Computed values

Q: What does r2SCAN give for MgPtPdSi (Pmmm) (on the lattice of MgPtPdGe)?
A: The density of states within about 0.2 eV of the Fermi level is 0.426 states/eV per atom, the mean Fermi velocity is 6.818 10⁵ m/s, the Drude plasma energy (mean over directions) is 6.781 eV and the resistivity times mean free path, ρλ (mean over directions) is 9.494 10⁻¹⁶ Ω m².

Q: What does HSE06 give for Ir<sub>4</sub>Ni (R-3m, no. 166) (-3% biaxial strain in the (0001) plane, other dimensions held)?
A: The density of states within about 0.2 eV of the Fermi level is 0.693 states/eV per atom, the energy relative to the unstrained cell is 75.61 meV/atom and the mean in-plane stress, positive in tension is -33.05 GPa.

Task: estimate the PBEsol result for TiTa2Pt (Ama2).
Answer: density of states within about 0.2 eV of the Fermi level 0.542 states/eV per atom, shear modulus (Hill average) 115.9 GPa, Young's modulus (Hill average) 296.7 GPa, Poisson's ratio (Hill average) 0.280, longitudinal speed of sound in a polycrystal 4.977 km/s and transverse speed of sound in a polycrystal 2.753 km/s

Q: What does r2SCAN give for Ba<sub>2</sub>CuIn (Fm-3m, no. 225)?
A: The density of states within about 0.2 eV of the Fermi level is 0.896 states/eV per atom and the mean Fermi velocity is 3.805 10⁵ m/s.

Q: What does SG4 give for Mg2ScSn (P4/mmm) (+2.4% biaxial strain in the (001) plane)?
A: The density of states within about 0.2 eV of the Fermi level is 0.395 states/eV per atom, the mean Fermi velocity is 6.206 10⁵ m/s, the energy relative to the unstrained cell is 10.29 meV/atom and the mean in-plane stress, positive in tension is 3.093 GPa.

Q: What does TPSS give for NiAs-type VS (P63/mmc)?
A: The density of states within about 0.2 eV of the Fermi level is 0.799 states/eV per atom and the mean Fermi velocity is 3.476 10⁵ m/s.

Task: estimate the HSE06 result for Zr2CB (Pmma).
Answer: density of states within about 0.2 eV of the Fermi level 0.326 states/eV per atom

Task: estimate the TPSS result for dizirconium carbide (Zr<sub>2</sub>C) (R-3m, no. 166).
Answer: density of states within about 0.2 eV of the Fermi level 0.546 states/eV per atom and mean Fermi velocity 3.837 10⁵ m/s

Task: estimate the LDA result for S<sub>2</sub>Se<sub>2</sub>TiW (P-6m2, no. 187) (on the lattice of WNbS2Se2).
Answer: density of states within about 0.2 eV of the Fermi level 0.214 states/eV per atom

Task: estimate the optB86b-vdW result for Cu<sub>4</sub>IrRh (P4/mmm, no. 123).
Answer: density of states within about 0.2 eV of the Fermi level 0.995 states/eV per atom

Task: estimate the AM05 result for ZrHfRu (I4mm).
Answer: density of states within about 0.2 eV of the Fermi level 1.024 states/eV per atom, mean Fermi velocity 3.063 10⁵ m/s, Drude plasma energy (mean over directions) 4.398 eV, Drude plasma energy (in the basal plane) 4.912 eV, Drude plasma energy (along c) 3.127 eV and resistivity times mean free path, ρλ (mean over directions) 9.777 10⁻¹⁶ Ω m²

Task: estimate the WC result for BaAgCuAs2 (I-4m2).
Answer: density of states within about 0.2 eV of the Fermi level 0.413 states/eV per atom

Task: estimate the PBEsol result for Sc3As2S (P-3m1).
Answer: density of states within about 0.2 eV of the Fermi level 0.297 states/eV per atom, shear modulus (Hill average) 63.55 GPa, Young's modulus (Hill average) 156.2 GPa, elastic constant C11 175.1 GPa, elastic constant C12 48.23 GPa and elastic constant C13 64.80 GPa

Task: estimate the mBEEF result for CuHfSn (P6<sub>3</sub>mc, no. 186).
Answer: density of states within about 0.2 eV of the Fermi level 0.355 states/eV per atom

Task: estimate the r2SCAN result for Ag<sub>3</sub>Au<sub>3</sub>O<sub>4</sub> (R-3m, no. 166).
Answer: density of states within about 0.2 eV of the Fermi level 0.690 states/eV per atom

Task: estimate the HSE06 result for CuNbRhW (Pmm2, no. 25).
Answer: density of states within about 0.2 eV of the Fermi level 0.487 states/eV per atom and mean Fermi velocity 5.325 10⁵ m/s